First-principles data

| Compound | Symmetry | Case | Method | Remark | Substitution energy [eV] |
|---|---|---|---|---|---|
| WMo3SeTe7 | P3m1, trigonal | As_Te center (site 5 of 7), 1 out of 28 | SevenNet-0 (machine-learned potential) | doubtful: it includes the strain energy of another functional's geometry | 0.11 |
| Sc3In2N5 | C2/m, monoclinic | Pb_In center, 1 out of 6 | LAK | doubtful: it includes the strain energy of another functional's geometry | 3.03 |
| alpha-lithium aluminate | - | Ge_Al center, +1% biaxial strain in the (0001) plane (cubic {111}), 1 in 13 substituted | vdW-DF-C09 | doubtful: it includes the strain energy of another functional's geometry | 6.21 |
| E-phase TiNiSi | - | Sn_Si center, 1 out of 8 | PBEsol | - | 1.97 |
| AuCuSb2 | P-3m1, trigonal | Co_Cu center, 1 out of 9 | MACE-MPA-0 (machine-learned potential) | - | -0.21 |
| PtPdSi | I-4m2, tetragonal | Ni_Pt center, (001)-oriented, in-plane biaxial strain of +3%, 1 of 8 sites doped | SevenNet-0 (machine-learned potential) | - | 0.73 |
| In2Ga2Se3Te | P1, triclinic | Br_Se center (site 1 of 3), at a (100) biaxial strain of +1% (ordered structure's axes), site fraction 1/12 | PET-OMAD-S+D3(BJ) (machine-learned potential) | - | 0.00 |
| Ge2Si3 | C2/m | Ga substituting for Si (next to 4 Ge), 1 in 18 | PET-OMAD-S (machine-learned potential) | - | 0.11 |
| TiMo3Al2C2 | P3m1, trigonal | P_C center (next to 3 Mo and 3 Ti), 1 out of 8 | PBEsol | - | 1.49 |
| Hf4CN3 | Pm-3m | Ge substituting for C, 1 in 4 | PBEsol | - | 4.59 |
| cubic perovskite potassium magnesium fluoride | - | Bi_Mg center, 1 out of 7 | PET-OMat-S (machine-learned potential) | - | 6.65 |
| WMoO6 | P4cc, tetragonal | Nb_Mo center, 1 out of 4 | PBEsol | - | -0.56 |
| Ti4MoN5 | C2/m, monoclinic | C_N center (next to 2 Mo and 4 Ti), 1 out of 15 | PET-OMAD-S (machine-learned potential) | - | 1.05 |
| LiC | Immm, orthorhombic | B_C center, (100)-oriented, in-plane biaxial strain of -1.5%, 1 of 16 sites doped | PET-OMat-S (machine-learned potential) | - | 2.31 |
| BAl3P2As2 | P3m1, trigonal | Si_B center, 1 out of 4 | PBEsol | - | -0.74 |
| Pt3TeSe5 | P31m, trigonal | Ga_Pt center, 1 out of 9 | PBE | doubtful: it includes the strain energy of another functional's geometry | 0.07 |
| CrFeO3 | R-3 | Cd substituting for Fe, 1 in 8 | PBE | - | 0.89 |
| Pb2SSe | R-3m | Cl substituting for Se, 1 in 7 | SevenNet-0 (machine-learned potential) | - | -0.90 |
| Hg2Zn3S2Te3 | Cm | Al substituting for Zn (site 1 of 3), 1 in 9 | MACE-MPA-0 (machine-learned potential) | - | 0.27 |
| Ga2AlAs3 | P3m1, trigonal | Te_As center (next to 3 Al and 1 Ga), 1 out of 12 | MACE-MPA-0 (machine-learned potential) | - | 0.32 |
| monoclinic HfO2 | P21/c | N substituting for O (4-fold site), 1 in 16 | SevenNet-0 (machine-learned potential) | - | 5.22 |
| Nb (niobium) | - | substitutional vanadium dopant, 1 out of 32 | PBEsol | doubtful | 0.22 |
| Sn3PbTe4 | Pm-3m | P substituting for Te (next to 6 Sn), 1 in 16 | PBE | doubtful | 0.93 |
| OsSe2 | Pa-3 | Br substituting for Se, 1 in 16 | PET-MAD-S 1.6 (machine-learned potential) | - | 1.15 |